DFT results

Hf2Si3C4Ge (R3m) / LDA / density of states within about 0.2 eV of the Fermi level: 0.181 states/eV per atom
AlRu5Ta2Ti2 (Amm2), uniaxial strain ε = +1% along [001] / PBEsol (remark: doubtful) / density of states within about 0.2 eV of the Fermi level: 0.350 states/eV per atom
PtIrTa5Nb (Pmm2), (100) in-plane biaxial strain of +2%, no out-of-plane cell relaxation / r2SCAN / density of states within about 0.2 eV of the Fermi level: 0.726 states/eV per atom / energy relative to the unstrained cell: 24.30 meV/atom / mean in-plane stress, positive in tension: 10.91 GPa
WSiC2 (P6_3mc) / SCAN / density of states within about 0.2 eV of the Fermi level: 0.425 states/eV per atom
Zn2Na (P6/mmm), under 8 GPa / LDA / density of states within about 0.2 eV of the Fermi level: 0.269 states/eV per atom
Sn2Ir (Fm-3m), under 2 GPa / PW91 / density of states within about 0.2 eV of the Fermi level: 0.455 states/eV per atom / mean Fermi velocity: 7.347 10⁵ m/s
SrHg2PAs (P4mm) / WC (remark: doubtful) / density of states within about 0.2 eV of the Fermi level: 0.086 states/eV per atom
HfCsF3 (Pm-3m) / r2SCAN / density of states within about 0.2 eV of the Fermi level: 0.871 states/eV per atom
MoP (P-6m2), -2% biaxial strain in the (10-10) plane / PBEsol / density of states within about 0.2 eV of the Fermi level: 0.413 states/eV per atom / mean Fermi velocity: 5.957 10⁵ m/s
InB3Sb4 (Pmm2) / rSCAN / density of states within about 0.2 eV of the Fermi level: 0.156 states/eV per atom
Sn2Ag3Cu3 (Pmm2) / r2SCAN / density of states within about 0.2 eV of the Fermi level: 0.255 states/eV per atom
Zr2ScC3 (I4/mmm), (110) in-plane biaxial strain of +4.5% / BLYP / density of states within about 0.2 eV of the Fermi level: 0.370 states/eV per atom / energy relative to the unstrained cell: 57.45 meV/atom / mean in-plane stress, positive in tension: 13.73 GPa